- amorphous InGaZnO4 with a low mass density of 5.24 g cm⁻³, O atom (bonded to 1 In, 1 Ga and 1 Zn; 2.95 Å from the defect) at an O vacancy (charge +2; the missing O was bonded to 2 Ga and 2 Zn; nearest metals Zn at 1.8 Å, Zn at 2.5 Å, Ga at 2.5 Å, Ga at 2.6 Å and Zn at 3.5 Å): DFT (r2SCAN) (remark: such values missed their lab check; a learned potential made the glass; includes a lasting rearrangement of the glass) ¹⁷O quadrupole coupling constant (C_Q) 4.60 MHz, quadrupolar asymmetry parameter η_Q 0.57
- amorphous In-Ga-Zn oxide (In:Ga:Zn = 1:1:2), O atom (bonded to 1 Ga and 3 Zn; 3.68 Å from the defect) at an O vacancy holding two H (charge 0; as two H on metals; the missing O was bonded to 1 In, 1 Ga and 2 Zn; nearest metals In at 1.9 Å, Zn at 2.4 Å, Zn at 2.4 Å, Ga at 2.7 Å and Zn at 3.4 Å): LAK on r2SCAN geometries (remark: such values missed their lab check; a learned potential made the glass; includes a lasting rearrangement of the glass) ¹⁷O quadrupole coupling constant (C_Q) -2.11 MHz
- amorphous phase of In-Ga-Zn-O with 1:3:2 cation stoichiometry, O atom (neighbours Ga at 1.85 Å (which has 4 O), Ga at 1.85 Å (4 O), Zn at 1.89 Å (3 O); 2.84 Å from the defect) at an O vacancy (charge 0; the missing O was bonded to 2 Ga and 1 Zn; nearest metals Ga at 1.5 Å, Ga at 1.8 Å, Zn at 2.7 Å, Ga at 3.4 Å and Zn at 3.5 Å): DFT (r2SCAN) (remark: such values missed their lab check; a learned potential made the glass) ¹⁷O quadrupole coupling constant (C_Q) 5.56 MHz, quadrupolar asymmetry parameter η_Q 0.22
- amorphous phase of In-Ga-Zn-O with 3:1:2 cation stoichiometry, O atom (bonded to 1 In, 1 Ga and 2 Zn; 3.65 Å from the defect) at interstitial H (charge -1; as a hydroxyl; nearest metals Ga at 2.3 Å, In at 2.7 Å, In at 2.7 Å, Zn at 3.1 Å and In at 3.2 Å): LAK on r2SCAN geometries (remark: such values missed their lab check; a learned potential made the glass; metals trap two of the electrons, and in HSE06 such forms are almost never as stable as charge +1; includes a lasting rearrangement of the glass) ¹⁷O quadrupole coupling constant (C_Q) 2.36 MHz